Simulation summary

crystal	system	theory	remark	result
Σ97 (5 5 12)[1-10] symmetric tilt grain boundary in bcc W	-	LAK + Landauer transport	the same calculation in r2SCAN missed its lab check	specific resistance 1.41 fΩ m²; mean electron reflection probability 51.0 %; Landauer conductance per area 0.3617 ×10¹⁵ S/m²
α-AlF3(01-12) decorated with a single added AlF3 unit	ligand transfer F* + TiCl4 → Cl* + TiFCl3, which hands Cl to the added Al atom (originally bonded to 5 F), surface unit cell of 1.92 nm²	RPBE//r2SCAN+rVV10	not checked against measurements	adsorption energy before reaction (negative if bound) 0.04 eV; reaction energy (from the separated reactants to the separated products) 0.05 eV; reaction energy (from the separated reactants to the adsorbed products, before desorption) -0.36 eV; desorption energy of the gaseous product 0.41 eV